Calculated properties

Within r2SCAN, Lu6TaBi2 (P-62m) is found to have a lowest energy change on exchanging the positions of two dissimilar atoms of 1.58 eV.
Measurements on CdTe (phase not stated) find a bulk modulus of 44.5 GPa (4 K, adiabatic). wurtzite CdTe (P6$_{3}$mc, hexagonal) was studied in r2SCAN+rVV10, where its bulk modulus B$_{0}$ equals 42 GPa.
tetragonal As$_{2}$O$_{2}$Sr$_{2}$Zn$_{3}$(118) surface (I4/mmm, tetragonal) was studied in r2SCAN, where its surface energy σ equals 0.82 J/m².
Within HSE06, monoclinic Ag$_{4}$CdGe$_{2}$S$_{7}$ (Cc, monoclinic) is found to have a calculated smallest valence-to-conduction band separation at the same k-point of 1.96 eV.
rhombohedral Mo$_{6}$PbS$_{8}$(10$\bar{1}$1) surface (R$\bar{3}$, rhombohedral) was studied in r2SCAN, where its surface energy σ equals 0.44 J/m².
In the lab, NaO3P (phase not stated) shows a formation enthalpy of -1207 kJ/mol (298.15 K). Within r2SCAN, triclinic NaO$_{3}$P (P$\bar{1}$, triclinic) is found to have a ΔH$_{f}$ of -2.41 eV/atom.
HfMoO4 (C2/m) was studied in HSE06, where its calculated E$_{gap}$ equals 1.35 eV.
monoclinic BiSeTe (C2/m, monoclinic) was studied in r2SCAN+rVV10, where its magnetic moment equals 0.00 μ_B/atom.
The (10-10) surface of Zr6O (P-31m) was studied in r2SCAN, where its electron work function equals 3.04 eV.
Within r2SCAN+rVV10, tetragonal AuCdNa$_{14}$ (P4/mmm, tetragonal) is found to have a magnetic moment of 0.00 μ_B/atom.
Within r2SCAN+rVV10, rhombohedral PS$_{2}$Zr$_{2}$(0001) surface (R$\bar{3}$m, rhombohedral) is found to have a surface energy σ of 0.17 J/m².
Within r2SCAN+rVV10, ZnIn2SnP4 (I-42m) is found to have a calculated E$_{gap}$ of 1.10 eV.
monoclinic O$_{7}$V$_{3}$ (C2/c, monoclinic) was studied in r2SCAN+U, where its calculated E$_{gap}$ equals 0.84 eV.
Within r2SCAN+rVV10, NiRhAs6 (C2/m) is found to have a magnetic moment of 0.00 μ_B/atom.
Within r2SCAN, rhombohedral BaIr$_{2}$Ni (R3m, rhombohedral) (remark: the magnetic order is undecided) is found to have a magnetic moment of 0.00 μ_B/atom.
cubic AlGe$_{26}$Te$_{27}$ (Fm$\bar{3}$m, cubic) was studied in HSEsol, where its volume per atom equals 25.9 Å3/atom.
Within PBEsol, CPbZr$_{2}$ MAX phase is found to have a bulk modulus B$_{0}$ of 128 GPa.
Within r2SCAN+rVV10, orthorhombic Bi$_{2}$In$_{5}$Sb (Fmmm, orthorhombic) (NSP calculation) is found to have a volume per atom of 27.9 Å3/atom.
monoclinic Al$_{2}$GaSb$_{3}$ (Cc, monoclinic) was studied in r2SCAN, where its magnetic moment equals 0.00 μ_B/atom.
CTlZr$_{2}$ MAX phase(0001) surface was studied in r2SCAN, where its E$_{ads}$(F) from r2SCAN equals -3.275 eV.
Within HSE06, triclinic La$_{7}$O$_{30}$Ta$_{3}$W$_{4}$ (P$\bar{1}$, triclinic) is found to have a calculated smallest valence-to-conduction band separation at the same k-point of 4.96 eV and a calculated E$_{g}$^SOC of 4.85 eV.
Within r2SCAN, monoclinic AgClSb$_{2}$Te$_{3}$(210) surface (P2$_{1}$/m, monoclinic) (slab: large) is found to have a ΔE_CO* (r2SCAN) of -0.36 eV.
monoclinic Ga$_{35}$MnN$_{36}$ (Cm, monoclinic) was studied in r2SCAN, where its bulk modulus B$_{0}$ equals 195 GPa.
Within PBEsol, tetragonal Ag$_{2}$AlPd$_{2}$(001) surface (I4/mmm, tetragonal) is found to have an electron work function of 4.32 eV.